Calculated properties

Compound & Symmetry & Theory & AMSET hole drift mobility at T = 600 K [cm2/V·s] & Maximum p-type power factor at 600 K from AMSET [μW/(cm K²)] & Seebeck coefficient calculated with AMSET at 600 K and a hole concentration of 10¹⁹ cm⁻³ [μV/K] & p-type zT_max at 600 K for an assumed κ$_{lat}$ & AMSET hole mobility along the second-best axis at 600 K [cm2/V·s] & Fröhlich scattering rate for holes in the pristine material at 600 K [per ps] \\
\hline
Cu2InAlO4 & P-3m1 & AMSET without the carriers' screening of phonons (r²SCAN's bands fitted to HSE06's, with spin-orbit coupling) & 2 & 15.2 & 624 & 0.70 & 3 & 256.4 \\
Ag$_2$CaTe$_2$ & P-3m1 & AMSET without the carriers' screening of phonons (r²SCAN's bands fitted to HSE06's, with spin-orbit coupling) & 17 & 10.4 & 348 & 0.39 & 18 & 176.5 \\